Simulation summary

Crystal; Theory; Remark; Segregation energy from the same defect in bulk RhAl (negative if bound) [eV]
migration of the complex of substitutional Cl and a vacancy on Al sites along the Σ3 (112) symmetric tilt grain boundary about [1-10] in CsCl-structured RhAl; DFT (PBEsol); not checked against measurements; -1.13